Li2YbSnO4 in Imm2, orthorhombic by HSE06 -> sizes of the largest moments within atomic spheres (Yb) 0.55 μB